1. tetragonal In3P2As (I-4m2): PET-OMAD-S (machine-learned potential) energy difference ΔE with respect to the P-4m2 arrangement having 44% dissimilar-atom pairs -0.017 meV per atom